According to rev-vdW-DF2//r2SCAN+rVV10, the reaction GeH4(g) → GeH3* + H* (dissociative adsorption; GeH3 goes to the C atom and H to the Si atom) at an atom of a step's edge and a top atom bonded to it (bare Si and bare C) on 4H-SiC(000-1) with single-bilayer steps and hydrogen passivation everywhere but the reaction site (2.62 nm² slab cell) (remark: r2SCAN+rVV10 missed its lab check on barriers) has an activation barrier (from the adsorbed state) of 0.35 eV, a transition-state energy (relative to the separated reactants) of 0.01 eV, a reverse barrier of 2.75 eV and an overall barrier (largest rise from any state to a later one) of 0.35 eV.
According to rev-vdW-DF2//r2SCAN+rVV10, the etch step (*Si)2(*SiF)SiF → the surface without it + SiF2(g) (SiF2 leaving, with its neighbour's F) on Si(100) 2×1 with both atoms of every dimer bearing one F (lateral cell area of 1.18 nm²) (remark: r2SCAN+rVV10 missed its lab check on barriers; for the first to leave a perfect terrace; the products lie above the transition state; the saddle covers only part of the step) has an activation barrier of 1.83 eV.
According to RPBE//r2SCAN+rVV10, the reaction C3H7ClSi* → C3H7* + ClSi* at a full inhibitor layer of trichloro(propyl)silane (bound by Si(nPr)Cl3 → SiC3H7Cl* + 2 Cl*; 1.3 per nm²) on bare Ru(0001) (1.57 nm² cell) (remark: r2SCAN+rVV10 missed its lab check on layers' densities and losses; a higher saddle may lie on the way; an unconfirmed saddle) has an activation barrier of 0.62 eV.
According to rev-vdW-DF2//r2SCAN+rVV10, the reaction O-BCl2* + NH3 → O-BCl(NH2)* + HCl (co-reactant's ligand exchange; following O-H* + BCl3 → O-BCl2* + HCl; the grafted B is bonded to one O of the surface) on hydroxylated (101) surface of α-cristobalite SiO2, 4.9 OH nm⁻², all single silanols (1.63 nm² slab cell) (remark: r2SCAN+rVV10 missed its lab check on barriers) has an activation barrier (from the adsorbed state) of 0.95 eV and a transition-state energy (relative to the separated reactants) of -0.52 eV.
According to RPBE//r2SCAN+rVV10, the reaction Mo(NtBu)2(NMe2)2 → Mo(NtBu)2(NMe2)* + NMe2* (Mo(NtBu)2(NMe2)2 = bis(tert-butylimido)bis(dimethylamido)molybdenum) on TiN(100) (clean surface) (lateral cell area: 1.78 nm²) (remark: r2SCAN+rVV10 missed its lab check on barriers) has an activation barrier (from the adsorbed state) of 1.13 eV and a transition-state energy (relative to the separated reactants) of 1.62 eV.
At the r2SCAN+rVV10 level, the reaction O-H* + In(acac)3 → O-In(acac)2* + Hacac (first ligand exchange) on amorphous InGaZnO4 with 6.9 OH/nm² (1.16 nm² slab cell) (remark: this method missed its lab check on barriers; crowded by its periodic images; one patch of a glass that a learned potential made) shows an activation barrier (from the adsorbed state) of 0.61 eV, a transition-state energy (relative to the separated reactants) of -1.36 eV and a reverse barrier (from the adsorbed products) of 0.04 eV.
At the HSE06-D3(BJ)//r2SCAN+rVV10 level, the reaction O-H* + Mo(NtBu)2(NMe2)2 → O-Mo(NtBu)2(NMe2)* + HNMe2 (Mo(NtBu)2(NMe2)2 = bis(tert-butylimido)bis(dimethylamido)molybdenum) at a full inhibitor layer of (dimethylamino)trimethylsilane (bound by SiMe3(NMe2) + H* → SiC3H9* + C2H7N; 2.7 per nm²) on amorphous Al2O3 with 7.2 OH/nm² (lateral cell area: 1.11 nm²) (remark: not checked against measurements; crowded by its periodic images; one patch of a glass that a learned potential made; the slab has a lower form) shows an activation barrier (from the adsorbed state) of 3.16 eV.
According to ωB97M-V//r2SCAN+rVV10, the reaction Si3H8(g) + H* → Si2H5* + SiH4(g) (exchange with a surface group; the molecule's Si atom gives one of its own H atoms to the leaving group, and takes the surface's) at a surface Ge atom next to Ge on H-covered Si(001)-2×1 (2.36 nm² cell) (remark: not checked against measurements) has an activation barrier (from the adsorbed state) of 1.89 eV, a transition-state energy (relative to the separated reactants) of 1.28 eV, a reverse barrier (from the adsorbed products) of 2.18 eV and an overall barrier (largest rise from any state to a later one, desorption included) of 1.89 eV.
At the RPBE//r2SCAN+rVV10 level, the reaction O-H* + O-HfCl3* → (O)2HfCl2* + HCl (later ligand exchange; following O-H* + HfCl4 → O-HfCl3* + HCl; the grafted Hf is bonded to two O and one OH of the surface; one surface proton has also moved) on hydroxylated monoclinic HfO2(001) with 7.6 bridging OH/nm² (1.06 nm² slab cell) (remark: r2SCAN+rVV10 missed its lab check on barriers; may be largely strain; the saddle may be that of another motion) shows an activation barrier of 0.92 eV, a reverse barrier (from an intermediate) of 0.74 eV and an overall barrier (largest rise from any state to a later one, desorption included) of 0.93 eV.
According to HSE06-D3(BJ)//r2SCAN+rVV10, the reaction O-H* + Zr(NMe2)4 → O-Zr(NMe2)3* + HNMe2 (first ligand exchange) on hydroxylated monoclinic ZrO2(-111) with 4.5 bridging OH/nm² (1.33 nm² slab cell) (remark: r2SCAN+rVV10 missed its lab check on barriers; a higher saddle may lie on the way; a lower path may exist) has an activation barrier (from the adsorbed state) of 0.36 eV, a transition-state energy (relative to the separated reactants) of -2.89 eV, a reverse barrier (from the adsorbed products) of 0.79 eV and an overall barrier (largest rise from any state to a later one, desorption included) of 0.64 eV.
At the HSE06-D3(BJ)//r2SCAN+rVV10 level, the reaction O-H* + HfCp(OMe)3 → O-Hf(C5H5)(OMe)2* + MeOH (HfCp(OMe)3 = (cyclopentadienyl)trimethoxohafnium) on amorphous Ta2O5 with 4.7 OH/nm² (lateral cell area: 1.27 nm²) (remark: r2SCAN+rVV10 missed its lab check on barriers; includes a rearrangement of the surface; one patch of a glass that a learned potential made; the slab has a lower form) shows an activation barrier (from the adsorbed state) of 0.62 eV.
According to ωB97M-V//r2SCAN+rVV10, the reaction GeH4(g) + Cl* → GeH3* + HCl(g) (exchange with a surface group; the two bonds swap partners) at a surface Ge atom on Cl-covered Ge(110) (1.36 nm² cell) (remark: not checked against measurements; includes the strain of a crowded layer) has an activation barrier (from the adsorbed state) of 2.70 eV and a transition-state energy (relative to the separated reactants) of 2.50 eV.
According to RPBE//r2SCAN+rVV10, the reaction BuSH → SBu* + H* (by S-H scission, with the H going to the surface's O; BuSH = butanethiol) on W(110), with half a layer of O in threefold hollows (2×1) (1.13 nm² cell) (remark: r2SCAN+rVV10 missed its lab check on barriers) has an activation barrier (from the adsorbed state) of 0.44 eV and a transition-state energy (relative to the separated reactants) of 0.47 eV.
At the RPBE//r2SCAN+rVV10 level, the etch step *NbOCl + *Cl → NbOCl2(g) (the Nb is an adatom, and takes Cl from the terrace) on Nb(110) with 0.8 Cl per nm² on its terrace (1.23 nm² cell) (remark: not checked against measurements; the saddle may be that of another motion) shows an activation barrier of 0.42 eV and a reverse barrier (from an intermediate) of 0.27 eV.
At the RPBE//r2SCAN+rVV10 level, the reaction C2H5* + H* → C2H6(g) (recombinative desorption) at two bonded surface atoms (Ga-C2H5 and N-H) on otherwise clean GaN(10-10) surface (1.32 nm² slab cell) (remark: r2SCAN+rVV10 missed its lab check on barriers) shows an activation barrier of 2.34 eV and a reverse barrier (from the adsorbed products) of 1.17 eV.
At the rev-vdW-DF2//r2SCAN+rVV10 level, the ligand transfer F* + HI → I* + HF, which hands I to a top Zn atom (originally bonded to 4 F and 1 O) on (10-10) surface of fluorinated wurtzite-type ZnO, 11.9 F atoms/nm² (lateral cell area of 1.34 nm²) (remark: r2SCAN+rVV10 missed its lab check on barriers; the surface is metastable, as it has a lower form) shows an activation barrier (from the adsorbed state) of 0.10 eV, a transition-state energy (relative to the separated reactants) of -0.18 eV, a reverse barrier (from the adsorbed products) of 0.69 eV and an overall barrier (largest rise from any state to a later one, desorption included) of 0.10 eV.